At the DFT (PBEsol) level, PdNiIn2Bi (P3m1) (+2.25% biaxial strain in the (10-10) plane) shows an average volume per atom of 20.6 Å³/atom.

According to PET-OMat-S (machine-learned potential), LaAu (R-3m) (remark: doubtful: it relaxed to a cell whose proportions differ from the given one's by over 8%) has an average volume per atom of 30.4 Å³/atom.